Computed values

Ta13Ir12Cu2 [I4/mmm, no. 139] | r²SCAN | density 18.87 g/cm³ | cohesive energy 7.85 eV/atom | states at Fermi level 0.70 per eV per atom
LiV6OF23 [P1, no. 1] | r²SCAN+U+rVV10 | density 3.38 g/cm³ | energy above competing phases 34 meV/atom
NbCoB [Pmmn, no. 59] | r²SCAN | bulk modulus 262 GPa
YAu3O3 [R-3c, no. 167] | r²SCAN | formation energy -1.34 eV per atom
Sr3ZrO5 [C2, no. 5] | r²SCAN | density 4.97 g/cm³ | energy above competing phases 46 meV/atom | cohesive energy 6.08 eV/atom
CePtAl [Imm2, no. 44] | r²SCAN (remark: the magnetic order is undecided) | magnetic moment 0.28 μB per atom
MnFe2CoPt4 [P4/mmm] | r²SCAN (remark: the magnetic order is undecided) | largest atomic moment 3.99 μB | magnetisation 0.54 T | size of the spin polarisation at Fermi level 67 % | lead of parallel spins over the best other order -34 meV per magnetic atom
SiP2O7 [R-3, no. 148] | diffusion Monte Carlo on cohesion (with LDA's fixed nodes) | cohesive energy by diffusion Monte Carlo 5.62 eV per atom
LaTaReO6 [P-4n2] | r²SCAN | density 8.29 g/cm³ | energy above competing phases 142 meV/atom | cohesive energy 6.81 eV/atom
NaLa2Os3O11 [Pn-3, no. 201] | r²SCAN | magnetic moment 0.00 μB per atom
Sc2SiSe5 [P63/mmc, no. 194] | r²SCAN+rVV10 | magnetic moment 0.00 μB per atom
KMgIrH6 [P3m1, no. 156] | r²SCAN | volume 17.1 Å³ per atom